Simulation summary

tetragonal Pt<sub>2</sub>Pd<sub>3</sub>Cu in P4/mmm, No. 123, -0.8% [100] uniaxial strain; HSE06; density of states within about 0.2 eV of the Fermi energy 0.908 states/eV per atom
monoclinic NaRuO<sub>3</sub> in P2<sub>1</sub>/m, No. 11; TPSS; density of states within about 0.2 eV of the Fermi energy 0.386 states/eV per atom; spin polarization around the Fermi energy 96.52 %; largest atomic spin magnetic moment 0.597 μB
Hf2PdN in Cmcm, +3% uniaxial strain along [100], other dimensions held; PBEsol; density of states within about 0.2 eV of the Fermi energy 0.638 states/eV per atom; E<sub>strain</sub> 11.60 meV atom⁻¹; uniaxial stress (tension positive) 8.236 GPa
trigonal Mn<sub>2</sub>FePtNi<sub>2</sub> in P3m1, No. 156; LDA; density of states within about 0.2 eV of the Fermi energy 1.213 states/eV per atom; spin polarization around the Fermi energy -16.61 %; largest atomic spin magnetic moment 3.239 μB
rhombohedral Fe<sub>4</sub>ZnGa<sub>3</sub> in R-3m, No. 166, under uniaxial strain of -2.4% in the [1-100] direction, other dimensions fixed; r²SCAN; density of states within about 0.2 eV of the Fermi energy 0.739 states/eV per atom; spin polarization around the Fermi energy -65.30 %; largest atomic spin magnetic moment 2.605 μB
BaCaNi2Si2 in P4mm; LDA; density of states within about 0.2 eV of the Fermi energy 0.671 states/eV per atom
monoclinic MnIrO<sub>4</sub> in P2/m, No. 10, (100) plane strained biaxially by -1%; r²SCAN (remark: doubtful); density of states within about 0.2 eV of the Fermi energy 0.349 states/eV per atom; spin polarization around the Fermi energy 77.12 %; largest atomic spin magnetic moment 2.798 μB
orthorhombic ScPbSe<sub>3</sub> in Cmc2<sub>1</sub>, No. 36; r2SCAN+rVV10; density of states within about 0.2 eV of the Fermi energy 0.352 states/eV per atom
Ce2IrGe in P21/m; rVV10+SOC; density of states within about 0.2 eV of the Fermi energy 2.319 states/eV per atom; largest atomic spin magnetic moment 0.349 μB; maximum absolute m<sub>orb</sub> over all atomic sites 0.163 μB
trigonal RhCu in P3m1, No. 156, under an applied pressure of 2 GPa; r2SCAN+rVV10; density of states within about 0.2 eV of the Fermi energy 1.005 states/eV per atom; average electron speed at the Fermi level 3.522 10⁵ m/s
hexagonal CdAl<sub>2</sub>C in P6<sub>3</sub>/mmc, No. 194; r²SCAN; density of states within about 0.2 eV of the Fermi energy 0.283 states/eV per atom
trigonal Fe<sub>2</sub>Ni in P-3m1, No. 164; LDA; density of states within about 0.2 eV of the Fermi energy 1.416 states/eV per atom; average electron speed at the Fermi level 2.433 10⁵ m/s; spin polarization around the Fermi energy -47.97 %; largest atomic spin magnetic moment 2.378 μB
Ru2Co5Ni in I4/mmm; r²SCAN; density of states within about 0.2 eV of the Fermi energy 0.887 states/eV per atom; spin polarization around the Fermi energy -39.14 %; largest atomic spin magnetic moment 1.919 μB
monoclinic Ag<sub>3</sub>Ga<sub>2</sub> in C2/m, No. 12; WC; density of states within about 0.2 eV of the Fermi energy 0.267 states/eV per atom
orthorhombic Ni<sub>2</sub>Te in Cmcm, No. 63, keeping the Ni<sub>2</sub>Se lattice; vdW-DF-cx; density of states within about 0.2 eV of the Fermi energy 1.008 states/eV per atom
cubic MoCo<sub>4</sub>Pt in F-43m, No. 216, (001) plane strained biaxially by +2%; LDA; density of states within about 0.2 eV of the Fermi energy 1.527 states/eV per atom; spin polarization around the Fermi energy -55.16 %; largest atomic spin magnetic moment 0.650 μB